Simulation summary

With r²SCAN, we obtain for the Va$_{\mathrm{O}}$–B$_{\mathrm{Si}}$ pair in α-quartz SiO$_2$ (in its lowest form at each charge) (remark: the pair may not be bound; not checked against measurements) a relaxation volume (charge -1, Fermi level at the valence band top) of -21.1 Å³, a relaxation volume (charge -1, Fermi level at the conduction band bottom) of -36.0 Å³, a slope of the formation energy with tensile biaxial strain in the (001) plane (charge -1, Fermi level at the valence band top) of 69 meV/%, a slope of the formation energy with tensile strain under uniaxial stress along [100] (charge -1, Fermi level at the valence band top, minimum over orientations) of 0 meV/% and a slope of the formation energy with tensile strain under uniaxial stress along [100] (charge -1, Fermi level at the valence band top, maximum over orientations) of 63 meV/%.

Calculations on a Sn$_{\mathrm{Mo}}$ center in α-MoSi$_2$ with r²SCAN (remark: not checked against measurements) yield a relaxation volume of 12.4 Å³, a slope of the formation energy with tensile biaxial strain in the (001) plane of -401 meV/% and a slope of the formation energy with tensile strain under uniaxial stress along [100] of -153 meV/%.

With r²SCAN, we obtain for the N$_{\mathrm{O}}$–F$_{\mathrm{O}}$ pair in cubic Y$_2$O$_3$ [Ia-3, no. 206] (in its lowest form at each charge) (remark: the pair may not be bound; not checked against measurements) a relaxation volume (charge +3, Fermi level at the valence band top) of 7.8 Å³ and a relaxation volume (charge +3, Fermi level at the conduction band bottom) of 20.8 Å³.

Calculations on a Fe$_{\mathrm{Au}}$ center in face-centered cubic Au with r²SCAN (remark: a doubtful electronic state; the same calculation in PBEsol missed its lab check) yield a relaxation volume of -3.5 Å³, a slope of the formation energy with tensile biaxial strain in the (111) plane of 18 meV/% and a slope of the formation energy with tensile strain under uniaxial stress along [100] of 2 meV/%.

Calculations on N on O's site next to a vacancy of O in β-Ga2O3 [C2/m] (in its lowest form at each charge) with HSE (remark: not checked against measurements) yield a relaxation volume (charge +2, Fermi level at the valence band top) of 7.0 Å³ and a relaxation volume (charge +2, Fermi level at the conduction band bottom) of 21.8 Å³.

Calculations on Mg on Al's site in θ-Al2O3 [C2/m] (in its lowest form at each charge) with r²SCAN (remark: not checked against measurements) yield a relaxation volume (charge -1, Fermi level at the valence band top) of 5.3 Å³, a relaxation volume (charge -1, Fermi level at the conduction band bottom) of -1.9 Å³, a slope of the formation energy with tensile biaxial strain in the (001) plane (charge -1, Fermi level at the valence band top) of -114 meV/% and a slope of the formation energy with tensile strain under uniaxial stress along [100] (charge -1, Fermi level at the valence band top) of -22 meV/%.

Calculations on a Cr$_{\mathrm{Ta}}$ center in WC-type TaN with r²SCAN (remark: not checked against measurements) yield a relaxation volume of -4.7 Å³, a slope of the formation energy with tensile biaxial strain in the (001) plane of 132 meV/% and a slope of the formation energy with tensile strain under uniaxial stress along [100] of 47 meV/%.

With r²SCAN, we obtain for the O$_{\mathrm{i}}$–Si$_{\mathrm{Zr}}$ pair in monoclinic ZrO$_2$ (in its lowest form at each charge) (remark: not checked against measurements) a relaxation volume (charge +1, Fermi level at the valence band top) of -0.1 Å³ and a relaxation volume (charge +1, Fermi level at the conduction band bottom) of 0.0 Å³.

Calculations on the P$_{\mathrm{Si}}$–N$_{\mathrm{C}}$ pair in 4H-SiC [P6$_3$mc, no. 186] (in its lowest form at each charge) with r²SCAN (remark: not checked against measurements) yield a relaxation volume (charge 0) of 0.4 Å³, a slope of the formation energy with tensile biaxial strain in the (001) plane (charge 0) of -57 meV/%, a slope of the formation energy with tensile strain under uniaxial stress along [100] (charge 0, minimum over orientations) of -61 meV/% and a slope of the formation energy with tensile strain under uniaxial stress along [100] (charge 0, maximum over orientations) of 53 meV/%.

Calculations on oxygen trapped by the titanium vacancy in orthorhombic TiSi$_2$ [Fddd, no. 70] (O next to 2 Si) with r²SCAN (remark: rough, from a coarse k-mesh) yield a relaxation volume of 1.9 Å³.

Calculations on the C$_{\mathrm{i}}$–Sn$_{\mathrm{Si}}$ pair in Si-I (in its lowest form at each charge) with r²SCAN yield a relaxation volume (charge +1, Fermi level at the valence band top) of 20.6 Å³, a relaxation volume (charge +1, Fermi level at the conduction band bottom) of 17.8 Å³, a slope of the formation energy with tensile biaxial strain in the (001) plane (charge +1, Fermi level at the valence band top, minimum over orientations) of -236 meV/%, a slope of the formation energy with tensile biaxial strain in the (001) plane (charge +1, Fermi level at the valence band top, maximum over orientations) of -1 meV/%, a slope of the formation energy with tensile strain under uniaxial stress along [110] (charge +1, Fermi level at the valence band top, minimum over orientations) of -146 meV/% and a slope of the formation energy with tensile strain under uniaxial stress along [110] (charge +1, Fermi level at the valence band top, maximum over orientations) of 59 meV/%.

With r²SCAN, we obtain for an As$_{\mathrm{Zn}}$ center in wurtzite ZnO (in its lowest form at each charge) (remark: not checked against measurements) a relaxation volume (charge +3, Fermi level at the valence band top) of 15.8 Å³, a relaxation volume (charge +3, Fermi level at the conduction band bottom) of 20.7 Å³, a slope of the formation energy with tensile biaxial strain in the (001) plane (charge +3, Fermi level at the valence band top) of -190 meV/% and a slope of the formation energy with tensile strain under uniaxial stress along [100] (charge +3, Fermi level at the valence band top) of -50 meV/%.

Calculations on an Al$_{\mathrm{Si}}$ center in CaF2-type CoSi$_2$ with GGA-PBEsol (remark: not checked against measurements) yield a relaxation volume of 3.0 Å³, a slope of the formation energy with tensile biaxial strain in the (001) plane of -29 meV/% and a slope of the formation energy with tensile strain under uniaxial stress along [100] of -9 meV/%.

Calculations on the N$_{\mathrm{O}}$–Al$_{\mathrm{Zr}}$ pair in monoclinic HfZrO$_4$ [Pc, no. 7] (an ordered alloy, in its lowest form at each charge) with DD-r2SCAN (remark: not checked against measurements) yield a relaxation volume (charge +3, Fermi level at the valence band top) of 1.2 Å³ and a relaxation volume (charge +3, Fermi level at the conduction band bottom) of 7.7 Å³.

Calculations on interstitial Na in bixbyite In2O3 [Ia-3] (in the lowest form on its migration path) with HSE (remark: a rival form or path lies close; not checked against measurements) yield a relaxation volume (charge +1, Fermi level at the valence band top) of 7.9 Å³ and a relaxation volume (charge +1, Fermi level at the conduction band bottom) of 13.9 Å³.

With r²SCAN, we obtain for V_Ta at the (0001) stacking fault (SF) in hexagonal TaSi$_2$ [P6$_2$22, no. 180] (with a shift of 1/6[2-1-10]) a relaxation volume (far from the fault) of -4.3 Å³.

With DD-r2SCAN, we obtain for a Cd$_{\mathrm{Ga}}$ center in hexagonal GaN (in its lowest form at each charge) (remark: not checked against measurements) a relaxation volume (charge -1, Fermi level at the valence band top) of 8.6 Å³, a relaxation volume (charge -1, Fermi level at the conduction band bottom) of 2.6 Å³, a slope of the formation energy with tensile biaxial strain in the (001) plane (charge -1, Fermi level at the valence band top) of -145 meV/% and a slope of the formation energy with tensile strain under uniaxial stress along [100] (charge -1, Fermi level at the valence band top) of -49 meV/%.

With RPBE, we obtain for a P$_{\mathrm{Co}}$ center in α-Co (remark: this method missed its lab check) a relaxation volume of -1.1 Å³, a slope of the formation energy with tensile biaxial strain in the (001) plane of 12 meV/% and a slope of the formation energy with tensile strain under uniaxial stress along [100] of 3 meV/%.

Calculations on a Rh$_{\mathrm{Si}}$ center in orthorhombic Rh$_2$Si [Pnma, no. 62] with r²SCAN yield a relaxation volume (192-site supercell) of 4.2 Å³, a distance from the defect atom to the nearest Rh atom of 2.46 Å, a displacement of the Rh defect atom from the center of its site of 0.18 Å and a Bader charge of the Rh defect atom of -0.02 e.

Calculations on Al on Hf's site next to N on O's site in monoclinic HfO2 [P21/c] (in its lowest form at each charge) with HSE (remark: not checked against measurements) yield a relaxation volume (charge +3, Fermi level at the valence band top) of 2.1 Å³ and a relaxation volume (charge +3, Fermi level at the conduction band bottom) of 2.3 Å³.

Calculations on the H$_{\mathrm{i}}$–B$_{\mathrm{Ga}}$ pair in zinc-blende GaAs [F-43m, no. 216] (in its lowest form at each charge) with r²SCAN yield a relaxation volume (charge 0) of -6.5 Å³, a slope of the formation energy with tensile biaxial strain in the (001) plane (charge 0) of 34 meV/%, a slope of the formation energy with tensile strain under uniaxial stress along [110] (charge 0, minimum over orientations) of -23 meV/% and a slope of the formation energy with tensile strain under uniaxial stress along [110] (charge 0, maximum over orientations) of 56 meV/%.

Calculations on vanadium (V, which isn't a vacancy) on C's site in C [Fd-3m] (in its lowest form at each charge) with HSE yield a relaxation volume (charge 0) of 10.8 Å³, a slope of the formation energy with tensile biaxial strain in the (001) plane (charge 0, minimum over orientations) of -585 meV/%, a slope of the formation energy with tensile biaxial strain in the (001) plane (charge 0, maximum over orientations) of -501 meV/%, a slope of the formation energy with tensile strain under uniaxial stress along [110] (charge 0, minimum over orientations) of -290 meV/% and a slope of the formation energy with tensile strain under uniaxial stress along [110] (charge 0, maximum over orientations) of -248 meV/%.

With GGA-PBEsol, we obtain for Ta on Mo's site next to a vacancy of Mo in Mo [Im-3m] (in the lowest form on its migration path) (remark: a rival form or path lies close; this method missed its lab check) a relaxation volume of -3.8 Å³.

Calculations on a Sn$_{\mathrm{Ru}}$ center in hexagonal close-packed Ru with RPBE (remark: the same calculation in PBEsol missed its lab check) yield a relaxation volume of 6.4 Å³, a slope of the formation energy with tensile biaxial strain in the (001) plane of -126 meV/% and a slope of the formation energy with tensile strain under uniaxial stress along [100] of -47 meV/%.

With r²SCAN, we obtain for a Va$_{\mathrm{In}}$ center in cubic InP [F-43m, no. 216] (in its lowest form at each charge) a relaxation volume (charge -3, Fermi level at the valence band top) of -20.3 Å³, a relaxation volume (charge -3, Fermi level at the conduction band bottom) of -61.4 Å³, a slope of the formation energy with tensile biaxial strain in the (001) plane (charge -3, Fermi level at the valence band top) of 79 meV/% and a slope of the formation energy with tensile strain under uniaxial stress along [110] (charge -3, Fermi level at the valence band top) of 39 meV/%.

With r²SCAN, we obtain for Al on Sc's site in Al3Sc [Pm-3m] a relaxation volume (108-site supercell) of -0.7 Å³ and a Bader charge of the antisite Al atom of 0.21 e.

Calculations on an Ir$_{\mathrm{Al}}$ center in cubic Al [Fm-3m, no. 225] with RPBE (remark: the same calculation in PBEsol missed its lab check) yield a relaxation volume of -10.4 Å³, a slope of the formation energy with tensile biaxial strain in the (111) plane of 53 meV/% and a slope of the formation energy with tensile strain under uniaxial stress along [100] of 14 meV/%.

Calculations on a Si$_{\mathrm{i}}$ center in beta-Si$_3$N$_4$ (in its lowest form at each charge) with r²SCAN (remark: not checked against measurements) yield a relaxation volume (charge +2, Fermi level at the valence band top) of 4.5 Å³, a relaxation volume (charge +2, Fermi level at the conduction band bottom) of 9.2 Å³, a slope of the formation energy with tensile biaxial strain in the (001) plane (charge +2, Fermi level at the valence band top) of -211 meV/%, a slope of the formation energy with tensile strain under uniaxial stress along [100] (charge +2, Fermi level at the valence band top, minimum over orientations) of -70 meV/% and a slope of the formation energy with tensile strain under uniaxial stress along [100] (charge +2, Fermi level at the valence band top, maximum over orientations) of -49 meV/%.

Calculations on a substitutional vanadium impurity at the tantalum site in rock-salt TaC [Fm-3m, no. 225] with GGA-PBEsol (remark: not checked against measurements) yield a relaxation volume of -3.5 Å³, a local moment on the solute of 0.0 μB, a change in the total moment from the defect of 0.0 μB, a slope of the formation energy with tensile biaxial strain in the (001) plane of 124 meV/% and a slope of the formation energy with tensile strain under uniaxial stress along [100] of 53 meV/%.

Calculations on a Mn$_{\mathrm{Nb}}$ center in cubic Nb [Im-3m, no. 229] with r²SCAN (remark: the same calculation in PBEsol missed its lab check) yield a relaxation volume of -3.8 Å³, a slope of the formation energy with tensile biaxial strain in the (110) plane of 19 meV/% and a slope of the formation energy with tensile strain under uniaxial stress along [100] of 12 meV/%.

Calculations on a H$_{\mathrm{i}}$ center in cubic PtAl$_2$ [Fm-3m, no. 225] (most stable site, H next to 1 Pt) with r²SCAN (remark: rough, from a coarse k-mesh) yield a relaxation volume of 2.9 Å³.

With HSE, we obtain for a Zr$_{\mathrm{Ga}}$ center in monoclinic InGaZnO$_4$ [P2/m, no. 10] (with its cations ordered, in its lowest form at each charge) (remark: not checked against measurements) a relaxation volume (charge +1, Fermi level at the valence band top) of 12.0 Å³, a relaxation volume (charge +1, Fermi level at the conduction band bottom) of 15.7 Å³, a slope of the formation energy with tensile biaxial strain in the (001) plane (charge +1, Fermi level at the valence band top) of 47 meV/% and a slope of the formation energy with tensile strain under uniaxial stress along [100] (charge +1, Fermi level at the valence band top) of 17 meV/%.